| Formula | Case | Functional | Remark | Result |
|---|---|---|---|---|
| the reaction CH3OH* → CH3* + OH* on Mo(110) precovered with 2.9 (CH3)3CN per nm² | 1.75 nm² cell | r2SCAN+rVV10//rev-vdW-DF2 | the same calculation in rev-vdW-DF2 missed its lab check on clean surfaces' barriers; a structure isn't fully relaxed; a lower path, on which other bonds change too, may exist | activation barrier from the adsorbed reactant 1.11 eV; reverse activation barrier from the separately adsorbed products 3.43 eV; energy of the transition state relative to the gas-phase reactant 0.54 eV |
| Al2O3 (amorphous) on In2O3(001) (bixbyite) | Al atom (bonded to 1 F at 1.73 Å and 4 O at 1.80 to 1.96 Å; bonded to the added F; 1.7 Å into the amorphous Al2O3 from the interface) at an O vacancy with added F (charge +1; 1.4 Å into the amorphous Al2O3 from the interface) in a stack | PBEsol ΔSCF on HSE06 geometries | atoms' shifts narrowly missed their lab check; one small model of the interface; the frozen core made Al's shifts 12% off in test molecules | core-level Al 2p binding-energy shift (relative to the mean line inside the amorphous Al2O3 without the defect) 0.34 eV; initial-state part of the Al 2p shift (relative to the mean line inside the amorphous Al2O3 without the defect) 0.33 eV; final-state (screening) part of the Al 2p shift (relative to the mean line inside the amorphous Al2O3 without the defect) 0.01 eV |
| amorphous Al2O3 with 7.2 OH per nm² | C atom (in a molecule with no bond to the surface; bonded to O and Ru; one of 3 alike) of intact adsorbed tricarbonyl(1,3-cyclohexadiene)ruthenium, coverage 0.90 per nm² | PBEsol ΔSCF on r2SCAN+rVV10 geometries | its lab check passed, but had no case like this; one small patch, and a learned potential made the glass; the surface is metastable, as it has a lower form | core-level C 1s binding energy (from the vacuum level of the adsorbate-free surface, calibrated to one measured line) 292.72 eV |
| the transition state of the gas-phase silylation Hf(N(CH3)2)4 + Si2H6 → Hf(N(CH3)2)3(SiH3) + SiH3N(CH3)2 | singlet path | ωB97X-D3(BJ) | - | magnitude of the imaginary frequency 212 cm-1; Hf-Si distance (additional bond between the two reactants) 2.85 Å; Hf-Si Mayer bond order (additional bond between the two reactants) 0.28; Hf-H distance (additional bond between the two reactants) 2.42 Å; Hf-H Mayer bond order (additional bond between the two reactants) 0.16; total Hirshfeld charge on the first reactant's atoms 0.14 e |
| clean a-HfO2 slab | O atom (bonded to H and C, and to Hf of the surface; donating an H bond to O) of intact adsorbed EtOH, surface concentration Γ = 0.84 nm⁻² | PBEsol ΔSCF on r2SCAN+rVV10 geometries | its lab check passed, but had no case like this; one small patch, and a learned potential made the glass; at best metastable, as a reacted form is lower | core-level O 1s binding energy (from the vacuum level of the adsorbate-free surface, calibrated to one measured line) 537.92 eV; core-level O 1s binding-energy shift (relative to the substrate's own line) 2.15 eV |
| gas-phase dissociative ionization e⁻ + Zr(MeCp)Me → Zr(MeCp) + CH3⁺ + 2 e⁻ | - | CCSD(T)//ωB97X-D3(BJ) | not checked against measurements; a ground state's spin is unsure | thermochemical threshold energy at 0 K 12.98 eV |
| reaction of H3O⁺(aq) with the SiGe model cluster GeH3-SiH3 that hydrolyzes the Ge–Si bond | direct mechanism with no adduct intermediate, 3 additional explicit waters, etchant concentration 1 mol/L | ωB97M-V/SMD//B3LYP-D4 | this method missed its lab check; ωB97M-V's barriers for Ge and SiGe are far above those from measured etch rates | gas-phase electronic part of the Gibbs energy barrier at 25 °C 144.2 kJ/mol; continuum solvation part of the Gibbs energy barrier at 25 °C 11.2 kJ/mol; zero-point part of the Gibbs energy barrier at 25 °C -2.0 kJ/mol; thermal enthalpy part of the Gibbs energy barrier at 25 °C -1.7 kJ/mol; entropic (-TΔS) part of the Gibbs energy barrier at 25 °C 51.9 kJ/mol |
| clean NiSi(010) (Pnma setting, b the shortest axis) | F atom (bonded to Si of the surface; one of 2 alike) of reacted SF4 (split into F2S (on Ni) and 2 × F (on Si)), surface concentration Γ = 0.89 nm⁻² | RPBE ΔSCF on r2SCAN+rVV10 geometries | its lab check passed, but had no case like this; the thin slab distorts; the surface is metastable, as it has a lower form; other products may be lower | core-level F 1s binding energy (from the Fermi level, calibrated to one measured line) 684.95 eV |
| the aqueous cleavage of the Si-Br bond of Si(SiH3)3-Br (a cluster model of silicon after a halogen's etch) by F⁻ | 1 further explicit water, etchant at 1 mol/L, associative path | PBE0-D3(BJ)/SMD//B3LYP-D4 | this method missed its lab check; the change with temperature is unreliable; rough, as its top isn't a saddle; with so few waters the barrier may be far off | log10 of the Eyring rate per bond in s⁻¹ (80 °C, 1 mol/L of etchant) 7.5 |
| silicon-I | Cr-Au pair (Cr_i–Au_Si), charge 0, spin 3/2, about C3v symmetry, nucleus: Si with 4 Si at 2.32 to 2.36 Å, 6.0 Å from the atom with the most spin, mean of 3 alike | HSE06 | may be spin-contaminated; sensitive to the k-mesh; the isotropic part lacks core polarization | isotropic ²⁹Si hyperfine coupling a 3.75 MHz; axial ²⁹Si hyperfine coupling b (A∥ = a + 2b) 0.73 MHz |
| the reaction Hf(MeCp)2* → Hf(cyclo[C(CH2)CHCHCHCH])(MeCp)* + H* on Si-terminated HfSi(210) (axes b < c < a) | - | harmonic transition-state theory on optB88-vdW//rev-vdW-DF2 | the same calculation in rev-vdW-DF2 missed its lab check on barriers; an adsorbate's ring lies on the surface, and has nearly left its metal; the barrier may be too low, as DFT didn't follow the whole path | log10 of the backward rate constant in s⁻¹ (300 °C, per site at unit coverages) 3.2 |
| hydrogen interstitial near the interface between orthorhombic HfO2(100) and amorphous Al2O3 | 3.6 Å into the amorphous Al2O3 from interface 1, bonded to 1 O at charge +1, bonded to 2 Al at charge -1, Fermi level at the VBM of orthorhombic HfO2, against H2 molecules | HISS | one site in one model; includes a wider rearrangement of the stack; not checked against measurements | formation energy (charge +1) -3.71 eV |